{"compound": "BaCaCoF6", "space_group": "P-31c, trigonal", "method": "r²SCAN+U", "bulk modulus [GPa]": 59}
{"compound": "Y3Cu5", "space_group": "Cmcm, orthorhombic", "method": "r2SCAN", "interband ε2 at 3 eV": 9.0, "interband ε2 at 5 eV": 5.3}
{"compound": "CaPu2B10O19", "space_group": "C2, monoclinic", "method": "r2SCAN", "separation of the two highest valence bands in the VBM spin channel [eV]": 0.01, "absolute energy difference between the majority- and minority-spin VBMs [eV]": 2.76}
{"compound": "Ca2RhPt3Al4", "space_group": "P-4m2", "method": "r2SCAN", "Bader volume averaged over Ca sites [Å3]": 13.4, "Bader volume averaged over Rh sites [Å3]": 25.1, "Bader volume averaged over Pt sites [Å3]": 34.4, "Bader volume averaged over Al sites [Å3]": 7.3}